transition-state theory on PBE0-D3(BJ) predicts that the gas-phase reaction GeH3(OEt) → GeH4 + MeCHO (remark: not checked against measurements) has a log10 k∞ (s⁻¹) at 200 °C of -15.2, a log10 k∞ (s⁻¹) at 300 °C of -10.1 and a log10 k∞ (s⁻¹) at 400 °C of -6.6. ωB97M-V/SMD//B3LYP-D4 gives the first transition state in the aqueous cleavage of the Si-O bond of Si(OSiH3)(OH)2-OSiH3 (a cluster model of SiO2) by acid hydrolysis with H3O⁺ (3 further explicit waters, etchant at 1 mol/L, associative path; at this point: Si-O forms) a Si-O Wiberg bond order (bond to the leaving group) of 0.65, an IAO atomic charge at the Si centre of 1.91 e, an IAO partial charge of the leaving oxygen atom of -1.03 e and a Si-O WBO (bond being formed) of 0.22.